Simulation summary

When the reaction Ru(tmm)(CO)3 → C7H5O3Ru* + H* (by C-H scission; Ru(tmm)(CO)3 = tricarbonyl(trimethylenemethane)ruthenium) at a full inhibitor layer of imidazole (bound by imidazole → C3H3N2* + ½ H2; 4.4 per nm²), less one molecule per cell, on bare Ru(0001) (1.57 nm² cell, gas at 10 Pa) is calculated with transition-state theory on rev-vdW-DF2//r2SCAN+rVV10 (remark: not checked against measurements; the top may be a constrained point on the way into the layer; with estimated vibrations), the Arrhenius activation energy of the reaction from the adsorbed state at 250 °C is 0.61 eV, the log10(k/s⁻¹) from the adsorbed state at 250 °C is 6.6, the log10 of the rate constant of the reverse reaction in s⁻¹ at 250 °C is 5.6 and the log10 of the reaction probability at 250 °C is -5.8.
When the reaction MoO2Cl2 → MoO2Cl* + Cl* at a full inhibitor layer of aniline (bound by aniline → C6H6N* + ½ H2; 3.7 per nm²), less one molecule per cell, on clean Cu(110) (surface cell area 1.08 nm², p = 10 Pa) is calculated with transition-state theory on rev-vdW-DF2//r2SCAN+rVV10 (remark: not checked against measurements; an upper limit; with estimated vibrations), the log10 of the site-normalized net reaction rate in s⁻¹ at 250 °C, with competing channels neglected is 4.2, the log10 of the site-normalized net reaction rate in s⁻¹ at 400 °C, with competing channels neglected is 3.5 and the log10 of the site-normalized net reaction rate in s⁻¹ at 550 °C, with competing channels neglected is 0.6.
We ran rev-vdW-DF2//r2SCAN+rVV10 on the reaction [C6H6N]* + Hf(NMe2)4 → NMe2* + [C6H6N]Hf(NMe2)3 (Hf(NMe2)4 = tetrakis(dimethylamido)hafnium) at a full inhibitor layer of aniline (bound by aniline + OH* → C6H6N* + H2O; 4.6 per nm²) on OH-terminated monoclinic HfO2(-111) (2.3 terminal and 2.3 bridging OH nm⁻²) (slab cell with a surface area of 1.31 nm²) (remark: not checked against measurements; from a constrained structure, not a true saddle) and found that its transition-state energy referenced to the reactants at infinite separation is 7.34 eV and its reaction barrier from the adsorbed state is 7.89 eV.
When the reaction Ru(EtCp)(NC4H4) → C11H12NRu* + H* (by C-H scission, on the surface's metal atoms; Ru(EtCp)(NC4H4) = (ethylcyclopentadienyl)(pyrrolyl)ruthenium) at a full inhibitor layer of acetylacetone (enol) (bound by Hacac → C5H7O2* + ½ H2; 3.4 per nm²) on bare TiN(100) (1.78 nm² cell) is calculated with r2SCAN+rVV10 (remark: not checked against measurements; from a constrained structure, not a true saddle), the transition-state energy referenced to the reactants at infinite separation is 4.21 eV and the change in transition-state energy due to the inhibitor (inhibited − uninhibited, most favorable site on each) is 4.73 eV.
When the reaction C2H3O2* + HCl → AcOH + Cl* at a full inhibitor layer of acetic acid (bound by AcOH + OH* → C2H3O2* + H2O; 0.7 per nm²) on methylated amorphous SiO2 (a model of SiOCH), with 2.8 Si-CH3 and 1.4 OH per nm² (1.45 nm² cell) is calculated with rev-vdW-DF2//r2SCAN+rVV10 (remark: r2SCAN+rVV10 missed its lab check on layers' densities and losses; a higher saddle may lie on the way; one patch of a glass that a learned potential made; the saddle covers only part of the step; the slab may have a lower form), the reaction barrier from the adsorbed state is 0.64 eV and the transition-state energy referenced to the reactants at infinite separation is 0.29 eV.
When the reaction Mo(cht)(CO)3 → Mo(cht)(CO)2* + CO* (Mo(cht)(CO)3 = tricarbonyl(cycloheptatriene)molybdenum) at a full inhibitor layer of pyridine (bound by pyridine → C5H4N* + ½ H2; 4.7 per nm²) on clean W(110) (surface cell area 1.48 nm², p = 10 Pa) is calculated with transition-state theory on r2SCAN+rVV10 (remark: not checked against measurements; a higher saddle may lie on the way; the inhibitors move aside, over an unknown barrier; with estimated vibrations), the Arrhenius activation energy of the reaction from the adsorbed state at 250 °C is 2.33 eV, the log10 of the pre-exponential factor for the reaction from the adsorbed state in s⁻¹ at 250 °C is 9.7, the log10(k/s⁻¹) from the adsorbed state at 250 °C is -12.7, the log10 of the rate constant of the reverse reaction in s⁻¹ at 250 °C is -11.4 and the log10 of the reaction probability at 250 °C is -25.7.